DFT-PBEsol gives trigonal BaGeV<sub>2</sub>O<sub>8</sub> in P-3m1, trigonal a lowest optical phonon at the zone centre (negative if imaginary) of -72.15 cm⁻¹, a mean electronic relative permittivity of 3.785, a long-wavelength refractive index (mean over directions) of 1.946 and a birefringence (extraordinary less ordinary index) of -0.084.